Calculated properties

| compound | symmetry | theory | remark | net spin moment [μ_B/atom] |
|---|---|---|---|---|
| Al4Cu3Rh | Im-3m | r2SCAN meta-GGA | - | 0.00 |
| RePbO3 | Fd-3m | r2SCAN meta-GGA | - | 0.00 |
| TcTl2Cl6 | Fm-3m | r2SCAN+rVV10 | - | 0.00 |
| Pt2NiB2 | P63/mmc | r2SCAN meta-GGA | - | 0.00 |
| Al3AgTe5 | Cm | HSE06 hybrid DFT | - | 0.00 |
| VCr3Li2O8 | P4332 | r2SCAN+U | - | 0.00 |
| VTi2Sb | P42/mmc | r2SCAN meta-GGA | - | 0.00 |
| Yb2NaF5 | Pbam | r2SCAN meta-GGA | - | 0.00 |
| fluorite CdF2 | - | r2SCAN0 | - | 0.00 |
| AlBa3P3 | Cmce | r2SCAN+rVV10 | - | 0.00 |
| AuCuI4 | C2/c | r2SCAN+rVV10 | - | 0.00 |
| CaNa2SiO4 | P21/m | r2SCAN meta-GGA | - | 0.00 |
| CsCl-type MgNd | - | DFT (PBE) | 4f moments left out | 0.00 |
| TiCrO4 | I41md | r2SCAN+U | - | 0.33 |
| YOCl | R-3m | r2SCAN meta-GGA | - | 0.00 |
| MnNiF4 | P-421m | HSE06 hybrid DFT | - | 0.00 |